crystal, case, method, remark, result
the reaction CCHCH2CHCCH2CH2CO* → CCHCH2CHCCHCH2CO* + H* on Ir(111), -, harmonic transition-state theory on rev-vdW-DF2, this method missed its lab check on barriers, "log10 of the forward rate constant in s⁻¹ (200 °C) 4.3; log10 of the forward rate constant in s⁻¹ (300 °C) 5.9; log10 of the forward rate constant in s⁻¹ (400 °C) 7.0; log10 of the backward rate constant in s⁻¹ (300 °C, per site at unit coverages) 4.1"
CHCHC(O)CHCCHC* + O* → CCHC(O)CHCCHC* + OH* step on the (0001) surface of Ru, -, harmonic transition-state theory on r²SCAN+rVV10//rev-vdW-DF2, the same calculation in rev-vdW-DF2 missed its lab check on barriers, "log10 of the forward rate constant in s⁻¹ (200 °C, per site at unit coverages) -2.1; log10 of the forward rate constant in s⁻¹ (300 °C, per site at unit coverages) 0.6; log10 of the forward rate constant in s⁻¹ (400 °C, per site at unit coverages) 2.5; log10 of the backward rate constant in s⁻¹ (300 °C, per site at unit coverages) 3.8"
the reaction CH3CH(CH3)OH* → CH3CH(CH2)OH* + H* on Rh(111) precovered with 3.0 PF3 per nm², 1.01 nm² cell, harmonic transition-state theory on RPBE//rev-vdW-DF2, "may be too fast, as any rise to the separated fragments isn't counted", log10 of the forward rate constant in s⁻¹ (200 °C) 0.9; log10 of the forward rate constant in s⁻¹ (300 °C) 2.8; log10 of the forward rate constant in s⁻¹ (400 °C) 4.2
elementary step SiH₃I* → SiH₂I* + H* on the Si-terminated (011) surface of PtSi (axes b < a < c), -, harmonic transition-state theory on rev-vdW-DF2, this method missed its lab check on barriers, "log10 of the forward rate constant in s⁻¹ (200 °C) 8.4; log10 of the forward rate constant in s⁻¹ (300 °C) 9.0; log10 of the forward rate constant in s⁻¹ (400 °C) 9.5; log10 of the backward rate constant in s⁻¹ (300 °C, per site at unit coverages) -1.5; log10 of the reaction probability per collision from the gas (300 °C) -2.7"
CH₃CH(CH₃)NC(CH₃)NC(CH₃)CH₃(ads) → CH₃CH(CH₃)NC(CH₃)NC(CH₂)CH₃(ads) + H(ads) on NiAl(110) with mixed Al/Ni termination, -, harmonic transition-state theory on optB88-vdW//rev-vdW-DF2, the same calculation in rev-vdW-DF2 missed its lab check on barriers, "log10 of the forward rate constant in s⁻¹ (200 °C) 5.2; log10 of the forward rate constant in s⁻¹ (300 °C) 6.6; log10 of the forward rate constant in s⁻¹ (400 °C) 7.5; log10 of the backward rate constant in s⁻¹ (300 °C, per site at unit coverages) 4.9; log10 of the reaction probability per collision from the gas (300 °C) -0.1"
reaction Cu(Cp)* + H* → Cu* + CpH* on Cu(111), -, harmonic transition-state theory on r²SCAN+rVV10//rev-vdW-DF2, "the same calculation in rev-vdW-DF2 missed its lab check on barriers; only an estimate, as no saddle converged", "log10 of the forward rate constant in s⁻¹ (200 °C, per site at unit coverages) -0.9; log10 of the forward rate constant in s⁻¹ (300 °C, per site at unit coverages) 1.6; log10 of the forward rate constant in s⁻¹ (400 °C, per site at unit coverages) 3.4; log10 of the backward rate constant in s⁻¹ (300 °C, per site at unit coverages) 8.9"
SiH₃(ads) → SiH₂(ads) + H(ads) on NiSi(111) with mixed Ni/Si termination, -, harmonic transition-state theory on optB88-vdW//rev-vdW-DF2, the same calculation in rev-vdW-DF2 missed its lab check on barriers, "log10 of the forward rate constant in s⁻¹ (200 °C) 7.0; log10 of the forward rate constant in s⁻¹ (300 °C) 7.9; log10 of the forward rate constant in s⁻¹ (400 °C) 8.6; log10 of the backward rate constant in s⁻¹ (300 °C, per site at unit coverages) 5.3"
"Ta(NH)Br₂_ads → Ta(HBr)NBr_ads on TaN(101̄1) (ε phase, N surface termination)", -, harmonic transition-state theory on rev-vdW-DF2, "this method missed its lab check on barriers; only an estimate, as no saddle converged", log10 of the forward rate constant in s⁻¹ (200 °C) -11.8; log10 of the forward rate constant in s⁻¹ (300 °C) -7.3; log10 of the forward rate constant in s⁻¹ (400 °C) -4.1; log10 of the backward rate constant in s⁻¹ (300 °C) 10.9